DFT-r2SCAN predicts that the In–Li complex (In_Si–Li_i) in diamond cubic Si (charge 0, C3v symmetry, atom: the defect's Li, with 9 Si and 1 In as neighbours) has a largest eigenvalue of the on-site force-constant matrix (all other atoms held fixed) of 4.52 eV/Å², an on-site IFC (intermediate axis, other atoms fixed) of 3.55 eV/Å² and a smallest eigenvalue of the on-site force-constant matrix with all other atoms held fixed of 3.50 eV/Å².